Simulation summary

## Ti4Ga2GeC [P-3m1], 1 + 1 superlattice
MVS results
calculated band gap E_g: 0.00 eV

## ordered Ba₀.₅Sr₀.₅CdBiH [P4mm, No. 99], 1 + 1 superlattice
r2SCAN+D4 results
E_onset (α = 10 μm⁻¹): 1.774 eV
reflectance at 589 nm: 44.77 %
n(589 nm): 4.660
n(193 nm): 0.850
k (193 nm): 1.701

## Hf₂ZrScNb₄ [Cmm2, No. 35], 1 + 1 superlattice
DFT-PBEsol results
average DOS within approximately ±0.4 eV of the Fermi level: 1.450 states/eV per atom

## ordered Ba₀.₅Sr₀.₅Cu₃Si [P2₁/m, No. 11], 2 + 2 superlattice
hybrid DFT (HSE06) results
volume: 18.9 Å3/atom

## Ti₂TaMoCu₂ [P2₁/m, No. 11], 2 + 2 superlattice
DFT (r2SCAN) results
volume: 15.0 Å3/atom

## ordered Ba₀.₅Sr₀.₅FeCoP₂ [C222, No. 21], 1 + 1 superlattice
DFT-PBEsol results
average DOS within approximately ±0.4 eV of the Fermi level: 0.500 states/eV per atom
G_VRH: 66.32 GPa
polycrystalline Young's modulus (Hill): 163.7 GPa
Poisson's ratio (Hill): 0.234
polycrystalline longitudinal sound velocity: 5.734 km s⁻¹
polycrystalline transverse sound velocity: 3.378 km s⁻¹

## Ti₂TaVN₂ [P4mm, No. 99]
LAK results
average DOS within approximately ±0.4 eV of the Fermi level: 0.488 states/eV per atom

## ordered HgSe₀.₂₅Te₀.₇₅ [P3m1, No. 156]
DFT-PBEsol results
E_f: -0.17 eV per atom

## MgCdSe2 [I-42d]
hybrid DFT (HSE06) results
unit-cell edge length a: 6.037 angstrom
lattice parameter c: 12.11 angstrom
mass density: 4.435 g cm⁻³
mean nearest-neighbor separation: 2.595 angstrom
average distance between Mg and its 4 nearest neighbours: 2.573 angstrom

## NbMoSe₄ [R3m, No. 160], 1 + 1 superlattice
DFT (LDA) results
volume: 20.1 Å3/atom

## CoSnPb [P4/nbm, No. 125], 2 + 2 superlattice
HISS results
calculated band gap E_g: 0.00 eV

## ZrSnSi₂O₈ [P2/c, No. 13], 2 + 2 superlattice
DFT (r2SCAN) results
electron effective mass: 0.59 m_e

## ordered GaTe₀.₅Se₀.₅, sheet, two layers, turned 180°, Se over Ga
rev-vdW-DF2 results
remark: doubtful
ionization potential (IP): 4.99 eV

## ZnCoPd₆ [P6̄m2, No. 187], 1 + 1 superlattice
optPBE-vdW results
remark: doubtful: it includes the strain energy of another functional's geometry
E_f: -0.08 eV per atom

## Fe₃CoPt₂ [P2/m, No. 10]
DFT-PBEsol results
average distance between Pt and its 13 nearest neighbours: 2.692 angstrom

## CdZn5Se3S3 [R3], 1 + 1 superlattice
GLLB-SC results
m_h* (harmonic average over directions): 0.372 m_e